Computed values

MnFePd3Ni3 (P4mm) (-1.5% biaxial strain in the (001) plane, other dimensions held) was studied in MACE-MPA-0 (machine-learned potential), where its elastic strain energy equals 6.851 meV per atom and its average in-plane normal stress (+ tensile, − compressive) equals -5.740 GPa.
SiO₂ (Pccn, no. 56) (+3% (100) biaxial strain) was studied in Vashishta (force field), where its elastic strain energy equals 5.952 meV per atom and its average in-plane normal stress (+ tensile, − compressive) equals 2.292 GPa.
WMoGeSi₃ (Amm2, no. 38) (uniaxial [100] strain of +3%, laterally clamped) was studied in MACE-MPA-0 (machine-learned potential), where its elastic strain energy equals 19.33 meV per atom and its σ (uniaxial, tension positive) equals 14.20 GPa.
HfWTi₂O₈ (C222, no. 21) (+2% (001) biaxial strain) was studied in PET-OMat-S (machine-learned potential), where its elastic strain energy equals 5.553 meV per atom and its average in-plane normal stress (+ tensile, − compressive) equals 3.392 GPa.
Ti₂W₅ (Fmmm, no. 69) (-0.75% uniaxial strain parallel to [001]) was studied in PET-MAD-S 1.6 (machine-learned potential), where its elastic strain energy equals 0.631 meV per atom and its σ (uniaxial, tension positive) equals -1.665 GPa.
An isolated sheet of C (uniaxially strained in-plane by +4%, normal to a shortest lattice vector) was studied in CHGNet 0.3.0 (machine-learned potential), where its elastic strain energy equals 33.00 meV per atom and its uniaxial stress as force per unit width (positive for tension) equals 10.11 N/m.
CoAg₂Cu (Ama2, no. 40) (-1% uniaxial strain parallel to [010]) was studied in EAM (force field), where its elastic strain energy equals 0.488 meV per atom and its σ (uniaxial, tension positive) equals -1.073 GPa.
Within PET-OMAD-S (machine-learned potential), ordered Sn₀.₁₂₅Si₀.₃₇₅Ge₀.₅ (P3m1, no. 156) ([0001]–[11̄00] shear strain: +4.5%) is found to have an elastic strain energy of 4.693 meV per atom and a stress in shear of 1.440 GPa.